Calculated properties

Calculations on the reaction 1/2 [RuF5]2(g) + 5/3 SiH3CH3(g) → Ru(s) + 5/3 SiF3CH3(g) + 5/2 H2(g) with ωB97M(2) with measured sublimation enthalpies (remark: the same calculation in ωB97M-V missed its lab check) yield a ΔrH(298 K) of -11.58 eV.

Calculations on the reaction MoCp(CO)2(NO)(g) + 17/18 O3(g) → Mo(s) + 5/6 CpH(g) + 2 CO2(g) + 5/6 CO(g) + NO(g) with CCSD(T) with measured sublimation enthalpies yield a ΔrH(298 K) of -6.22 eV.